Within r2SCAN ΔSCF on r2SCAN+rVV10 geometries, a surface Zn atom (bonded to 2 F and O, and to I of the adsorbate; 1.3 Å below the adsorbate-free surface's top heavy atom) beside reacted SiH2I2 (split into FH2ISi (with F from the slab, with no bond to the surface) and I (on Zn)) on fluorinated wurtzite ZnO(10-10), with 11.9 F per nm² (coverage 0.75 per nm²) (remark: its lab check passed, but had no case like this; the surface is metastable, as it has a lower form; other products may be lower) is found to have a Zn 2p3/2 binding energy shift relative to the substrate peak of 0.75 eV, an initial-state component of the Zn 2p3/2 binding energy shift with respect to the substrate line of 0.38 eV and a final-state term of ΔE<sub>B</sub>(Zn 2p3/2) relative to the substrate peak of 0.37 eV.